Simulation summary

When the reaction of Pt(CH3)* with H* to form Pt* and CH4* on Si-terminated PtSi(011) (cell with b < a < c) is calculated with harmonic transition-state theory on optB88-vdW//rev-vdW-DF2 (remark: the same calculation in rev-vdW-DF2 missed its lab check on barriers; the saddle is only one stage's, and another may be higher; DFT didn't follow the whole path), the log₁₀(k_1/s⁻¹), forward step, per site with θ = 1 for each adsorbed reactant, T = 200 °C is 3.9, the log₁₀(k_1/s⁻¹), forward step, per site with θ = 1 for each adsorbed reactant, T = 300 °C is 5.6, the log₁₀(k_1/s⁻¹), forward step, per site with θ = 1 for each adsorbed reactant, T = 400 °C is 6.8 and the 300 °C reverse rate constant per site at unit coverages, log10(k/s⁻¹) is 8.8.
We ran DFT (r2SCAN) on an O atom (bonded to 3 Ga at 1.85 to 2.14 Å) in amorphous InGaO_x (In/Ga = 3/1) (non-defective cell, melt-quench realization 4) (remark: such values missed their lab check; a learned potential made the glass) and found that its ¹⁷O quadrupole coupling constant (C_Q) is 3.96 MHz and its asymmetry parameter η of the electric field gradient tensor is 0.76.
When an isolated pair of neutral Cs and Re atoms (lowest electronic state found, spin-unrestricted) is calculated with scalar-relativistic r²SCAN, the ⟨S²⟩ at 0.4 Å is 0.00, the ⟨S²⟩ at 0.45 Å is 0.00, the ⟨S²⟩ at 0.5 Å is 0.00, the ⟨S²⟩ at 0.6 Å is 2.02, the ⟨S²⟩ at 0.7 Å is 3.04 and the ⟨S²⟩ at 0.8 Å is 0.00.
When the gas-phase reaction Fe(iPr-amd)2 + NH3 → Fe(NH2)(iPr-amd) + HiPr-amd (iPr-amd: N,N'-diisopropylacetamidinato) is calculated with PBE0-D3(BJ), the imaginary frequency of the transition state (absolute value) is 1103 1/cm, the N···H separation in the TS structure for the bond undergoing scission is 1.313 Å, the Fe···N separation in the TS structure for the bond undergoing scission is 2.986 Å, the R_TS(N-H) for bond formation is 1.272 Å and the R_TS(Fe-N) for bond formation is 2.011 Å.
We ran DFT (LDA) on AlN (wurtzite), Mg content 16.7% and Si content 16.7% of cation sites ((0001) film, in-plane biaxial strain -3%, a single quasi-random Al32Mg8Si8N48 configuration) (remark: not checked against measurements) and found that its piezoelectrically stiffened longitudinal sound velocity along the c axis is 11.26 km/s.
When Sr2TiO4 (Ruddlesden-Popper) ((001) film at +3% biaxial strain, space group Aea2, the ideal Ruddlesden-Popper cell's axes a ≤ b, single domain at 0 K and fixed strain) is calculated with DFT-PBEsol (remark: the same calculation in r2SCAN+rVV10 missed its lab check; functionals give different space groups; the cell is polar, so this may be a frozen ferroelectric's response), the ΔD/(ε_0 ΔE) normal to the film between E = ±1 MV/cm is 16.8, the field-induced polarization perpendicular to the film at 1 MV/cm is 1.40 μC cm⁻² and the volumetric energy storage density (ESD) at 1 MV/cm applied across the film thickness is 0.70 J/cm³.
We ran r²SCAN+rVV10 on an inhibitor layer of FC6H4NH2 (bound by FC6H4NH2 + OH* → C6H5NF* + H2O) on amorphous Al2O3 surface with an OH density of 7.2 nm⁻² (1.11 nm² supercell, coverage of 0.9 molecules/nm²) (remark: one patch of a glass that a learned potential made; the slab has a lower form) and found that its mean N-Al bond length to the surface is 1.83 Å, its mean Bader charge of the largest adsorbed fragment of a molecule is -0.84 e and its Δμ per cell vs. the uninhibited surface (positive for positive end outward) is -0.08 e Å.
When an unsupported (110) film with a thickness of 0.99 nm, made of Al2Cu (I4/mcm, No. 140) (9 atomic layers, Al termination on both faces, as-cut d_12 = 1.35 Å to the subsurface Al layer, ordered H overlayer on the top face, coverage 4.9 atoms nm⁻², T = 300 K, I ∥ [1-1-1]) is calculated with PBEsol on rescaled r²SCAN geometries (remark: not checked against measurements), the width-normalized ballistic conductance is 8.73 G₀/nm, the G_ballistic/A is 0.682 ×10¹⁵ S/m², the Sharvin conductance per unit area relative to the bulk value is 0.694, the conductivity ratio σ/σ_bulk assuming equal, constant relaxation times is 0.442 and the ballistic conductance relative to the clean film along the same crystal direction is 0.704.
When Ga on Rh's site at the antiphase boundary on (110) in RhAl (Pm-3m) (with a shift of 1/2[1-11], after sliding sideways from the ideal structure) is calculated with PBEsol on r²SCAN geometries (remark: not checked against measurements), the ΔE_seg (site adjacent to the fault plane, nearest position, negative = segregation favored) is -1.368 eV.
When a C atom (in C11H20O2; bonded to 3 H and C; one of 6 alike) of reacted 2,2,6,6-tetramethyl-3,5-heptanedione (enol) (turned into C12H23O2 (with CH3 from the slab, on Si)) on CH3-terminated amorphous SiO2 (4.1 Si-CH3 nm⁻²) (surface coverage 0.34 nm⁻²) is calculated with HSE06 ΔSCF on r²SCAN+rVV10 geometries (remark: not checked against measurements; one small patch, and a learned potential made the glass; other products may be lower), the core-level C 1s binding-energy shift (relative to C bonded to 3 H and C in gaseous Hthd, 1.54 Å from its heavy neighbour) is -1.09 eV.
When a C atom (in C10H14CuO4; bonded to O and 2 C, and to Mo of the surface; one of 2 alike) of the adsorbed product of the step Cu(acac)2 → Cu(acac)* + acac* on clean Mo(110) (surface coverage 0.89 nm⁻²) is calculated with RPBE ΔSCF on r²SCAN+rVV10 geometries (remark: its lab check passed, but had no case like this; the product may have lower forms), the C 1s binding energy (referenced to the Fermi level, calibrated to one measured line) is 285.92 eV.
We ran DFT (r2SCAN) on As on the O site in monoclinic HfO2 (substitutional on Wyckoff letter e (multiplicity 4), CN(Hf) = 3, CN(O) = 1, overall mean neighbour distance 2.19 Å) and found that its Q_Bader(As), q = +5 is 1.67 e, its Q_Bader(As), q = +3 is 0.60 e, its Q_Bader(As), q = +2 is 0.08 e, its Q_Bader(As), q = +1 is -0.39 e and its Q_Bader(As), q = -1 is -1.34 e.
When an F atom (bonded to 2 Rh of the surface) of reacted ClF3 (split into Cl (on Rh) and 3 × F (on Rh)) on bare Rh(111) (coverage 1.01 per nm²) is calculated with r²SCAN on r²SCAN+rVV10 geometries (remark: other products may be lower), the ground-state partial charge on F from Bader analysis is -0.61 e, the Q_Bader of F (final state, incl. core-hole charge) is -0.03 e and the change in adsorbate Bader electron population from the ground state to the core-hole state (overestimates electron transfer) is 0.47.
When an isolated pair of neutral F and Re atoms (lowest electronic state found, positive if the Re end is positive) is calculated with scalar-relativistic r²SCAN, the μ(R = 1.1 Å) is -2.54 D, the μ(R = 1.2 Å) is -1.80 D, the μ(R = 1.3 Å) is -1.13 D, the μ(R = 1.4 Å) is -0.79 D, the μ(R = 1.5 Å) is -0.14 D and the μ(R = 1.6 Å) is 0.58 D.
When an In atom (bonded to 5 O; 2.18 Å from the defect) at an O vacancy (charge +2; the missing O was bonded to 2 In and 2 Zn; nearest metals In at 2.2 Å, In at 2.4 Å, Zn at 2.7 Å, Zn at 2.9 Å and Zn at 3.1 Å) in InGaZnO4 quenched into the amorphous state at 270 K ps⁻¹ is calculated with DFT (r2SCAN) (remark: such values missed their lab check, which had only other elements; a learned potential made the glass), the ¹¹⁵In quadrupolar coupling constant C_Q is 162 MHz and the asymmetry parameter η of the electric field gradient tensor is 0.78.
When Ba3Ti2O7 (Ruddlesden-Popper) ((001) film at 0% biaxial strain, space group Fmm2, the ideal Ruddlesden-Popper cell's axes a ≤ b, single domain at 0 K and fixed strain) is calculated with r²SCAN+rVV10 with PBEsol's Born charges and ε∞ (remark: this method missed its lab check; functionals disagree on how polar it is; the cell is polar, so this may be a frozen ferroelectric's response), the average total (electronic + ionic) dielectric constant is 48.0, the static ε_r perpendicular to the film surface is 27.6, the static dielectric tensor component ε_aa is 58.2, the static dielectric constant along b is 58.2 and the c-axis static dielectric constant is 27.6.
When MgO (Fm-3m, No. 225) (under uniaxial tension along [111], all other stress components relaxed) is calculated with DFT-PBEsol (remark: past the first instability in r2SCAN), the σ_true (tension, ε = 32.5%) is 70.0 GPa, the σ_true (tension, ε = 35%) is 71.1 GPa, the σ_true (tension, ε = 37.5%) is 72.0 GPa, the σ_true (tension, ε = 40%) is 72.5 GPa, the σ_true (tension, ε = 42.5%) is 72.2 GPa and the σ_true (tension, ε = 45%) is 72.2 GPa.
When a complex of a H interstitial and B on the Al site in AlN (charge +1, Cs symmetry, local vibrational mode: the highest of 3, mainly a stretch of N-H) is calculated with RPBE at r²SCAN's lattice, the vibrational frequency in the harmonic approximation is 3462 1/cm.
When a C atom (in C2H3O2; bonded to 2 O and C) of reacted acetic acid (split into C2H3O2 (on Ga) and H (on N)) on clean GaN(10-10) surface (surface coverage 1.01 nm⁻²) is calculated with PBEsol ΔSCF on r²SCAN+rVV10 geometries (remark: not checked against measurements; other products may be lower; less sure, as electrons probably drifted into a level that the hole pulls down), the C 1s core-level shift with respect to C bound to 2 O and another C in gaseous AcOH is -1.56 eV.
When a H interstitial in β-N4Si3 (charge -1, Cs symmetry, local vibrational mode: the 2nd highest of 3) is calculated with PBEsol at r²SCAN's lattice, the vibrational frequency in the harmonic approximation is 1717 1/cm.
We ran DFT (r2SCAN) on a complex of a Ga vacancy and O on the P site in GaP (most stable configuration of each charge state) (remark: not checked against measurements) and found that its V_rel (q = 0) is -20.8 Å^3, its formation energy sensitivity to equibiaxial tensile strain in the (001) plane for the defect with charge 0, ∂E_form/∂ε is 131 meV/%, its dE_f/dε for uniaxial stress ∥ [110] (ε > 0 in tension, q = 0, min. over orientations) is 12 meV/% and its dE_f/dε for uniaxial stress ∥ [110] (ε > 0 in tension, q = 0, max. over orientations) is 116 meV/%.
When polar Pca2₁ Hf0.5Zr0.5O2 containing Sc on 18.8% of cation sites together with compensating O-site vacancies on 4.69% of O sites (0 GPa, Hf13Zr13Sc6O61 quasirandom supercell, single configuration) is calculated with r²SCAN+rVV10 (remark: the polar phase is strongly distorted; a more distorted form of the stress-free polar phase is lower), the volumetric mass density is 7.428 g/cm3 and the effective polar vibrational mode frequency is 260 1/cm.
When an uncharged 180° domain wall in a CuInP2S6-type monolayer of CuInP2S6 (started between two rows of mobile ions, two walls per 2 cells) is calculated with DFT (LDA) (remark: not checked against measurements; the wall may be at a saddle, and functionals differ widely), the wall line energy γ_DW (negative values indicate a preference for stripes) is -0.80 meV/Å and the max. polar off-centering between DWs divided by the monodomain value is 1.01.
When a Zn atom (bonded to 4 O; to 3 O without the defect; 2.40 Å from the defect) at interstitial H (charge -1; as a hydroxyl; nearest metals Zn at 2.4 Å, Zn at 2.4 Å, Zn at 2.6 Å, Zn at 2.6 Å and Zn at 3.3 Å) in amorphous GaZnO_x (Ga/Zn = 1/5) is calculated with HSE06 on r²SCAN geometries (remark: such values missed their lab check; a learned potential made the glass; it may ionize in a larger cell; metals trap two of the electrons, and in HSE06 such forms are almost never as stable as charge +1; includes a lasting rearrangement of the glass), the ⁶⁷Zn quadrupolar coupling constant C_Q is 26.3 MHz.
We ran scalar-relativistic PBE0 on an isolated pair of neutral Li and Ti atoms (lowest electronic state found, relative to the separate atoms) (remark: not checked against measurements) and found that its interatomic potential energy U(r) at r = 0.7 Å is 72.57 eV, its interatomic potential energy U(r) at r = 0.8 Å is 46.57 eV, its interatomic potential energy U(r) at r = 0.9 Å is 29.62 eV, its interatomic potential energy U(r) at r = 1 Å is 18.84 eV, its interatomic potential energy U(r) at r = 1.1 Å is 12.16 eV and its interatomic potential energy U(r) at r = 1.2 Å is 8.084 eV.
When the nearest metal to an H on metal at an O vacancy holding one H (charge +1) in a-InGaZnO (In:Ga:Zn = 5:1:6) is calculated with LAK ΔSCF on r²SCAN geometries (remark: not checked against measurements; a learned potential made the glass), the 1σ spread of the Ga 2p core-level binding-energy shift over 4 sites where that atom is Ga is 0.19 eV and the 1σ spread of the In 3d core-level binding-energy shift over 4 sites where that atom is In is 0.11 eV.
When wurtzite GaN with 16.7% Sc on the cation sublattice, the Sc atoms occupying only every other basal plane (Ga40Sc8N48 supercell, zero stress, monodomain) is calculated with hybrid DFT (HSE06) (remark: the same calculation in r2SCAN+rVV10 missed its lab check), the piezoelectric strain constant d33 is 4.7 pm/V, the piezoelectric strain constant d31 is -2.1 pm/V, the piezoelectric strain constant d15 is -3.4 pm/V and the piezoelectric strain coefficient d33,f of a laterally clamped film, along c is 3.26 pm/V.
We ran ωB97M-V/SMD//B3LYP-D4 with no outer waters on aqueous [Co(NO3)(H2O)5]²⁺ (octahedral, singlet, ligand bound by 1 O; ligand, in any protonation state: nitrate) and found that its IAO net charge q(Co) is 1.51 e, its IAO charge on the NO3 ligand is -0.64 e, its ⟨q_IAO⟩ of the H₂O ligands is 0.22 e and its intrinsic atomic orbital (IAO) charge of the most positive hydrogen is 0.459 e.
We ran PBEsol ΔSCF on r²SCAN+rVV10 geometries on a surface Ti atom (bonded to 8 Si, and to 5 C of the adsorbate; 0.5 Å above the adsorbate-free surface's top heavy atom) beside reacted Pt(MeCp)Me3 (split into C3H9Pt (on Si and Ti) and C6H7 (on Ti)) on bare (001) surface of C54-TiSi2 (surface coverage 0.64 nm⁻²) (remark: its lab check passed, but had no case like this; the thin slab distorts; the surface is metastable, as it has a lower form; its calibration, in a metal, may not carry over; other products may be lower) and found that its Ti 2p3/2 binding energy (referenced to the Fermi level, calibrated to one measured line) is 454.24 eV.
When the Cu(111)/w-Al0.86Sc0.14N(0001)/Cu(111) capacitor in short circuit (single-domain ordered alloy film of 8 cation planes, less abundant cation in zigzag chains, atomically sharp contacts to fcc copper strained to the film, first plane at the interface P points away from) is calculated with r²SCAN+rVV10 (remark: not checked against measurements), the out-of-plane polar displacement of cations relative to anions in cation layer 1 is 0.54 Å, the out-of-plane polar displacement of cations relative to anions in cation layer 2 is 0.55 Å, the out-of-plane polar displacement of cations relative to anions in cation layer 3 is 0.55 Å, the out-of-plane polar displacement of cations relative to anions in cation layer 4 is 0.55 Å, the out-of-plane polar displacement of cations relative to anions in cation layer 5 is 0.55 Å and the out-of-plane polar displacement of cations relative to anions in cation layer 6 is 0.55 Å.
We ran PBE0-D3(BJ)//ωB97X-D3(BJ) on the PF + O⁻ channel of DEA to gaseous POF (remark: not checked against measurements) and found that its thermodynamic threshold energy at 0 K is 5.40 eV.
When gaseous TiCl2(NH3)⁻ (doublet, anion of: amminedichlorotitanium) is calculated with ωB97X-D3(BJ) (remark: a ground state's spin is unsure), the shortest center-to-ligand Ti-Cl distance is 2.309 Å, the longest Ti–Cl distance from the central atom to a ligand is 2.327 Å, the Ti–N distance is 2.201 Å, the Cl–Ti–Cl valence angle is 133 degrees, the θ_min(Cl–Ti–N) is 94 degrees and the maximum Cl–Ti–N valence angle is 133 degrees.